First-principles data

- MgVNi<sub>6</sub> (#123): DFT-r2SCAN d<sub>NN</sub>(Ni–Ni) 2.45 Å, d<sub>NN</sub>(V–Ni) 2.45 Å, d<sub>NN</sub>(Mg–Ni) 2.52 Å